At the SCAN level, tetragonal B₄CO₄ (I4̄) shows a ΔHf of -1.92 eV per atom.